Relaxed structures from a DFT study of C2H5 adsorbed on Ru(0001) precovered with 1.3 dmbd per nm²

They can include metastable forms and reference structures, such as a clean host or a free molecule. Learned potentials proposed many of the starting structures, and made any amorphous part.

A slab (C14H25Ru100), relaxed in rev-vdW-DF2 with the first 50 atoms held:
139
Lattice="13.5531 0 0 -6.7765 11.7373 0 0 0 25" pbc="T T F"
Ru 0 1.565 6
Ru 2.711 1.565 6
Ru 5.421 1.565 6
Ru 8.132 1.565 6
Ru 10.842 1.565 6
Ru -1.355 3.912 6
Ru 1.355 3.912 6
Ru 4.066 3.912 6
Ru 6.777 3.912 6
Ru 9.487 3.912 6
Ru -2.711 6.26 6
Ru 0 6.26 6
Ru 2.711 6.26 6
Ru 5.421 6.26 6
Ru 8.132 6.26 6
Ru -4.066 8.607 6
Ru -1.355 8.607 6
Ru 1.355 8.607 6
Ru 4.066 8.607 6
Ru 6.776 8.607 6
Ru -5.421 10.955 6
Ru -2.711 10.955 6
Ru 0 10.955 6
Ru 2.711 10.955 6
Ru 5.421 10.955 6
Ru 1.355 0.782 8.138
Ru 4.066 0.782 8.138
Ru 6.777 0.782 8.138
Ru 9.487 0.782 8.138
Ru 12.198 0.782 8.138
Ru 0 3.13 8.138
Ru 2.711 3.13 8.138
Ru 5.421 3.13 8.138
Ru 8.132 3.13 8.138
Ru 10.843 3.13 8.138
Ru -1.355 5.477 8.138
Ru 1.355 5.477 8.138
Ru 4.066 5.477 8.138
Ru 6.777 5.477 8.138
Ru 9.487 5.477 8.138
Ru -2.711 7.825 8.138
Ru 0 7.825 8.138
Ru 2.711 7.825 8.138
Ru 5.421 7.825 8.138
Ru 8.132 7.825 8.138
Ru -4.066 10.172 8.138
Ru -1.355 10.172 8.138
Ru 1.355 10.172 8.138
Ru 4.066 10.172 8.138
Ru 6.777 10.172 8.138
Ru -0.001 10.953 10.233
Ru -0.004 1.568 10.272
Ru 2.709 1.565 10.255
Ru 5.433 1.556 10.284
Ru 8.131 1.565 10.27
Ru 10.848 1.565 10.278
Ru -1.354 3.915 10.267
Ru 1.346 3.924 10.283
Ru 4.067 3.915 10.267
Ru 6.789 3.918 10.28
Ru 9.491 3.912 10.284
Ru -2.714 6.264 10.272
Ru -0.002 6.258 10.25
Ru 2.696 6.261 10.264
Ru 5.436 6.26 10.28
Ru 8.127 6.264 10.279
Ru -4.071 8.607 10.281
Ru -1.359 8.599 10.276
Ru 1.353 8.61 10.277
Ru 4.08 8.599 10.287
Ru 6.771 8.606 10.263
Ru -5.414 10.968 10.273
Ru -2.707 10.96 10.289
Ru 2.711 10.958 10.279
Ru 5.417 10.963 10.269
Ru 1.338 0.814 12.33
Ru 9.528 0.799 12.338
Ru 12.211 0.789 12.339
Ru -0.015 3.123 12.335
Ru 2.689 3.101 12.305
Ru 8.164 3.143 12.334
Ru 10.842 3.133 12.342
Ru 5.425 3.159 12.342
Ru 6.802 5.435 12.34
Ru -1.347 5.478 12.333
Ru 4.022 5.5 12.346
Ru 9.519 5.452 12.332
Ru -2.663 7.8 12.328
Ru -0.005 7.789 12.324
Ru 2.693 7.875 12.321
Ru 4.045 10.201 12.326
Ru 6.795 10.226 12.343
Ru 6.806 0.77 12.431
Ru 1.403 5.482 12.402
Ru 5.414 7.838 12.399
Ru 8.149 7.834 12.419
Ru -1.357 10.131 12.351
Ru -4.073 10.195 12.352
Ru 1.388 10.172 12.351
Ru 4.084 0.802 12.468
C 8.086 9.387 14.116
C -0.143 11.033 14.086
C 4.343 2.227 14.159
H -1 10.264 14.23
H 5.191 3.008 14.251
H 3.647 5.4 14.267
C 2.489 5.473 14.276
H 7.181 10.024 14.36
C 6.251 0.643 14.501
C 4.764 0.886 14.531
H -4.573 9.939 14.493
C 5.494 8.011 14.577
C 8.035 7.992 14.578
H 0.769 10.598 14.553
H 3.45 2.63 14.666
C 6.756 7.327 14.682
H 2.219 4.519 14.763
H 2.403 7.628 14.761
H 5.468 9.079 14.818
H 7.492 5.259 14.893
H 4.654 7.47 15.018
H -3.412 7.979 15.058
H 5.742 5.481 15.185
C 2.136 6.644 15.198
C 6.73 5.947 15.299
H 9.37 6.398 15.254
H 8.168 1.132 15.389
H 6.991 2.458 15.447
H 1.052 6.671 15.38
C 9.211 7.478 15.377
H 2.887 0.357 15.484
C 7.102 1.365 15.525
C 3.964 0.159 15.593
H -2.656 10.808 15.551
H 2.651 6.568 16.175
H 6.932 6.045 16.384
H 6.806 1.068 16.55
H 9.064 7.683 16.456
H 4.275 0.501 16.599

A slab (C14H25Ru100), relaxed in rev-vdW-DF2 with the first 50 atoms held:
139
Lattice="13.5531 0 0 -6.7765 11.7373 0 0 0 25" pbc="T T F"
Ru 0 1.565 6
Ru 2.711 1.565 6
Ru 5.421 1.565 6
Ru 8.132 1.565 6
Ru 10.842 1.565 6
Ru -1.355 3.912 6
Ru 1.355 3.912 6
Ru 4.066 3.912 6
Ru 6.777 3.912 6
Ru 9.487 3.912 6
Ru -2.711 6.26 6
Ru 0 6.26 6
Ru 2.711 6.26 6
Ru 5.421 6.26 6
Ru 8.132 6.26 6
Ru -4.066 8.607 6
Ru -1.355 8.607 6
Ru 1.355 8.607 6
Ru 4.066 8.607 6
Ru 6.776 8.607 6
Ru -5.421 10.955 6
Ru -2.711 10.955 6
Ru 0 10.955 6
Ru 2.711 10.955 6
Ru 5.421 10.955 6
Ru 1.355 0.782 8.138
Ru 4.066 0.782 8.138
Ru 6.777 0.782 8.138
Ru 9.487 0.782 8.138
Ru 12.198 0.782 8.138
Ru 0 3.13 8.138
Ru 2.711 3.13 8.138
Ru 5.421 3.13 8.138
Ru 8.132 3.13 8.138
Ru 10.843 3.13 8.138
Ru -1.355 5.477 8.138
Ru 1.355 5.477 8.138
Ru 4.066 5.477 8.138
Ru 6.777 5.477 8.138
Ru 9.487 5.477 8.138
Ru -2.711 7.825 8.138
Ru 0 7.825 8.138
Ru 2.711 7.825 8.138
Ru 5.421 7.825 8.138
Ru 8.132 7.825 8.138
Ru -4.066 10.172 8.138
Ru -1.355 10.172 8.138
Ru 1.355 10.172 8.138
Ru 4.066 10.172 8.138
Ru 6.777 10.172 8.138
Ru 2.703 1.569 10.247
Ru -0.004 10.952 10.235
Ru 5.415 10.954 10.248
Ru -0.005 1.561 10.273
Ru 5.431 1.557 10.279
Ru 8.129 1.568 10.267
Ru 10.851 1.558 10.279
Ru -1.354 3.924 10.263
Ru 1.357 3.92 10.292
Ru 4.062 3.917 10.276
Ru 6.788 3.913 10.284
Ru 9.485 3.919 10.29
Ru -2.716 6.265 10.273
Ru 0.004 6.256 10.276
Ru 2.709 6.266 10.271
Ru 5.426 6.264 10.256
Ru 8.13 6.271 10.276
Ru -4.067 8.609 10.27
Ru -1.359 8.599 10.274
Ru 1.357 8.611 10.28
Ru 4.076 8.6 10.278
Ru 6.772 8.602 10.271
Ru -5.418 10.973 10.272
Ru -2.707 10.961 10.293
Ru 2.715 10.955 10.285
Ru 1.382 0.79 12.327
Ru 9.487 0.776 12.331
Ru 8.148 3.144 12.333
Ru 2.706 3.157 12.336
Ru 5.412 3.169 12.346
Ru -1.366 5.522 12.332
Ru 1.374 5.496 12.343
Ru 4.033 5.501 12.317
Ru 6.784 5.451 12.329
Ru 9.497 5.474 12.337
Ru -2.673 7.804 12.332
Ru 0.005 7.783 12.335
Ru 2.692 7.838 12.332
Ru -4.067 10.199 12.344
Ru 4.045 10.201 12.322
Ru 6.793 10.233 12.33
Ru 6.81 0.768 12.44
Ru 12.201 0.849 12.391
Ru 0.006 3.124 12.354
Ru 10.828 3.124 12.357
Ru 5.395 7.829 12.442
Ru 8.13 7.859 12.415
Ru -1.368 10.137 12.352
Ru 1.39 10.171 12.354
Ru 4.071 0.808 12.464
C 12.198 2.214 14.094
C 7.972 9.315 14.13
C -0.175 11.031 14.091
C 4.331 2.246 14.158
H -1.036 10.262 14.229
H -0.462 2.935 14.253
H 11.3 2.926 14.258
H 5.19 3.013 14.254
H 7.09 10.016 14.305
C 6.221 0.642 14.505
C 4.736 0.897 14.525
H 6.913 5.239 14.65
C 6.406 7.391 14.621
C 7.772 7.929 14.554
C 5.231 8.203 14.603
H -4.681 9.803 14.558
H 0.732 10.592 14.562
H 3.441 2.668 14.657
H 5.302 9.273 14.821
H 4.321 7.743 14.998
H 5.22 5.64 15.091
C 6.261 5.985 15.161
H -3.728 7.743 15.196
H 8.929 6.22 15.274
H 11.333 0.658 15.362
H 13.111 0.699 15.376
H 8.135 1.11 15.405
C 12.207 1.325 15.353
C 8.842 7.306 15.425
H 2.846 0.377 15.454
C 7.071 1.356 15.536
H 6.974 2.45 15.456
H -2.71 10.816 15.522
C 3.921 0.169 15.575
H 6.566 5.963 16.224
H 12.188 1.94 16.271
H 8.621 7.487 16.495
H 4.223 0.498 16.588
H 6.766 1.061 16.558

A slab (C14H25Ru100), relaxed in rev-vdW-DF2 with the first 50 atoms held:
139
Lattice="13.5531 0 0 -6.7765 11.7373 0 0 0 25" pbc="T T F"
Ru 0 1.565 6
Ru 2.711 1.565 6
Ru 5.421 1.565 6
Ru 8.132 1.565 6
Ru 10.842 1.565 6
Ru -1.355 3.912 6
Ru 1.355 3.912 6
Ru 4.066 3.912 6
Ru 6.777 3.912 6
Ru 9.487 3.912 6
Ru -2.711 6.26 6
Ru 0 6.26 6
Ru 2.711 6.26 6
Ru 5.421 6.26 6
Ru 8.132 6.26 6
Ru -4.066 8.607 6
Ru -1.355 8.607 6
Ru 1.355 8.607 6
Ru 4.066 8.607 6
Ru 6.776 8.607 6
Ru -5.421 10.955 6
Ru -2.711 10.955 6
Ru 0 10.955 6
Ru 2.711 10.955 6
Ru 5.421 10.955 6
Ru 1.355 0.782 8.138
Ru 4.066 0.782 8.138
Ru 6.777 0.782 8.138
Ru 9.487 0.782 8.138
Ru 12.198 0.782 8.138
Ru 0 3.13 8.138
Ru 2.711 3.13 8.138
Ru 5.421 3.13 8.138
Ru 8.132 3.13 8.138
Ru 10.843 3.13 8.138
Ru -1.355 5.477 8.138
Ru 1.355 5.477 8.138
Ru 4.066 5.477 8.138
Ru 6.777 5.477 8.138
Ru 9.487 5.477 8.138
Ru -2.711 7.825 8.138
Ru 0 7.825 8.138
Ru 2.711 7.825 8.138
Ru 5.421 7.825 8.138
Ru 8.132 7.825 8.138
Ru -4.066 10.172 8.138
Ru -1.355 10.172 8.138
Ru 1.355 10.172 8.138
Ru 4.066 10.172 8.138
Ru 6.777 10.172 8.138
Ru 2.715 6.266 10.232
Ru -4.058 8.609 10.247
Ru 5.418 10.953 10.235
Ru -0.01 1.571 10.277
Ru 2.709 1.563 10.277
Ru 5.415 1.566 10.279
Ru 8.123 1.573 10.254
Ru 10.849 1.557 10.279
Ru -1.348 3.914 10.276
Ru 1.349 3.919 10.282
Ru 4.066 3.916 10.277
Ru 6.773 3.905 10.29
Ru 9.475 3.912 10.268
Ru 5.413 6.249 10.275
Ru -2.716 6.272 10.266
Ru -0.003 6.255 10.272
Ru 8.136 6.266 10.272
Ru -1.352 8.604 10.283
Ru 1.343 8.6 10.286
Ru 4.064 8.609 10.282
Ru 6.79 8.614 10.279
Ru -5.424 10.952 10.271
Ru -2.712 10.957 10.283
Ru 0.002 10.961 10.267
Ru 2.704 10.962 10.286
Ru 1.377 0.799 12.333
Ru 4.063 0.781 12.345
Ru 6.749 0.769 12.336
Ru 0.01 3.124 12.334
Ru 2.707 3.097 12.332
Ru 5.407 3.114 12.34
Ru 8.105 3.129 12.345
Ru -1.395 5.467 12.328
Ru 6.788 5.467 12.348
Ru 9.509 5.5 12.322
Ru -2.757 7.835 12.326
Ru 2.72 7.846 12.332
Ru 5.452 7.82 12.329
Ru -4.075 10.166 12.33
Ru -1.374 10.197 12.331
Ru 1.341 10.185 12.327
Ru 4.038 10.158 12.34
Ru 6.809 10.207 12.345
Ru 9.493 0.805 12.448
Ru 10.827 3.17 12.351
Ru 4.047 5.436 12.351
Ru 1.344 5.477 12.422
Ru 8.085 7.787 12.387
Ru 12.22 0.763 12.451
Ru -0.045 7.855 12.463
C 9.707 2.233 14.149
C 2.533 6.382 14.085
C 6.9 7.128 14.095
C 5.228 11.04 14.105
H 5.825 7.553 14.232
H 4.376 10.264 14.228
H 10.554 3.008 14.263
H 6.72 6.001 14.266
H 2.742 7.5 14.26
C 11.603 0.644 14.517
C 10.114 0.885 14.518
H 3.397 5.821 14.512
C 1.22 5.921 14.544
H 8.802 2.646 14.636
C 0.104 6.892 14.612
C 0.272 8.313 14.594
H 6.139 10.616 14.58
H -1.54 5.426 14.739
H 1.255 8.754 14.789
H -0.554 8.902 15.002
H -1.995 7.113 15.105
C -1.19 6.373 15.204
H 2.042 4.061 15.273
H 7.813 8.677 15.346
H 8.211 0.338 15.404
H -0.051 1.174 15.424
H 0.275 4.132 15.358
H 8.639 7.111 15.409
C 7.651 7.59 15.359
C 9.284 0.139 15.542
H -1.286 2.448 15.531
C 1.19 4.728 15.476
H 2.659 10.787 15.475
C 12.427 1.36 15.567
H -1.043 6.155 16.28
H 7.09 7.328 16.274
H 1.25 5.059 16.531
H 9.568 0.455 16.565
H 12.143 1.012 16.579

A slab (C14H25Ru100), relaxed in rev-vdW-DF2 with the first 50 atoms held:
139
Lattice="13.5531 0 0 -6.7765 11.7373 0 0 0 25" pbc="T T F"
Ru 0 1.565 6
Ru 2.711 1.565 6
Ru 5.421 1.565 6
Ru 8.132 1.565 6
Ru 10.842 1.565 6
Ru -1.355 3.912 6
Ru 1.355 3.912 6
Ru 4.066 3.912 6
Ru 6.777 3.912 6
Ru 9.487 3.912 6
Ru -2.711 6.26 6
Ru 0 6.26 6
Ru 2.711 6.26 6
Ru 5.421 6.26 6
Ru 8.132 6.26 6
Ru -4.066 8.607 6
Ru -1.355 8.607 6
Ru 1.355 8.607 6
Ru 4.066 8.607 6
Ru 6.776 8.607 6
Ru -5.421 10.955 6
Ru -2.711 10.955 6
Ru 0 10.955 6
Ru 2.711 10.955 6
Ru 5.421 10.955 6
Ru 1.355 0.782 8.138
Ru 4.066 0.782 8.138
Ru 6.777 0.782 8.138
Ru 9.487 0.782 8.138
Ru 12.198 0.782 8.138
Ru 0 3.13 8.138
Ru 2.711 3.13 8.138
Ru 5.421 3.13 8.138
Ru 8.132 3.13 8.138
Ru 10.843 3.13 8.138
Ru -1.355 5.477 8.138
Ru 1.355 5.477 8.138
Ru 4.066 5.477 8.138
Ru 6.777 5.477 8.138
Ru 9.487 5.477 8.138
Ru -2.711 7.825 8.138
Ru 0 7.825 8.138
Ru 2.711 7.825 8.138
Ru 5.421 7.825 8.138
Ru 8.132 7.825 8.138
Ru -4.066 10.172 8.138
Ru -1.355 10.172 8.138
Ru 1.355 10.172 8.138
Ru 4.066 10.172 8.138
Ru 6.777 10.172 8.138
Ru -1.354 3.909 10.235
Ru -0.002 1.58 10.274
Ru 2.727 1.563 10.292
Ru 5.416 1.564 10.266
Ru 8.129 1.564 10.281
Ru 10.834 1.556 10.283
Ru 1.355 3.911 10.282
Ru 4.057 3.92 10.274
Ru 6.783 3.929 10.273
Ru 9.487 3.921 10.292
Ru -2.703 6.253 10.279
Ru -0.005 6.264 10.271
Ru 2.715 6.263 10.276
Ru 5.416 6.266 10.273
Ru 8.129 6.263 10.255
Ru -4.077 8.615 10.27
Ru -1.343 8.61 10.282
Ru 1.355 8.609 10.282
Ru 4.071 8.611 10.272
Ru 6.774 8.602 10.258
Ru -5.422 10.948 10.267
Ru 5.429 10.944 10.273
Ru -2.705 10.961 10.26
Ru -0.005 10.962 10.271
Ru 2.706 10.964 10.269
Ru 12.182 0.736 12.346
Ru 1.35 0.781 12.335
Ru 9.511 0.761 12.332
Ru 10.82 3.102 12.347
Ru 0.035 3.166 12.349
Ru 2.689 3.166 12.329
Ru 5.441 3.191 12.342
Ru 1.391 5.495 12.336
Ru 4.074 5.491 12.34
Ru 6.76 5.519 12.332
Ru 0.031 7.84 12.333
Ru 2.706 7.831 12.34
Ru 5.417 7.831 12.335
Ru -2.73 7.868 12.342
Ru 8.106 7.861 12.333
Ru -1.351 10.142 12.333
Ru -4.062 10.171 12.315
Ru 1.38 10.152 12.332
Ru 4.027 10.155 12.333
Ru 4.047 0.791 12.426
Ru 6.782 0.801 12.412
Ru 8.125 3.154 12.351
Ru -1.329 5.463 12.433
Ru 6.791 10.228 12.389
Ru 9.498 5.508 12.461
C 6.677 2.3 14.122
C -1.522 3.988 14.082
C 6.758 11.587 14.098
H 11.172 3.22 14.225
C -3.804 6.927 14.164
H 12.612 0.537 14.251
H 0.845 0.593 14.259
H 5.787 2.974 14.338
H -2.955 7.702 14.257
H 7.58 2.81 14.525
H -0.606 3.554 14.545
C -1.901 5.336 14.501
C 10.165 5.584 14.529
C 5.211 0.312 14.643
C 6.542 0.905 14.558
C 3.997 1.071 14.598
H 8.852 7.338 14.659
H -1.001 9.912 14.676
H 4.026 2.14 14.829
H 3.121 0.568 15.018
H 8.622 0.782 15.123
H -2.695 10.272 15.142
C -1.663 10.644 15.191
H 0.993 10.974 15.255
C 7.659 0.322 15.396
H 0.017 5.816 15.391
H 5.901 10.013 15.35
H 7.675 10.073 15.377
C 6.766 10.692 15.352
H 9.509 3.759 15.525
H 8.282 5.052 15.468
C -1.049 6.053 15.528
H -1.156 7.146 15.454
C 9.358 4.848 15.58
H -1.342 10.642 16.25
H 6.732 11.3 16.274
H 7.475 0.513 16.471
H 9.665 5.176 16.592
H -1.347 5.752 16.551
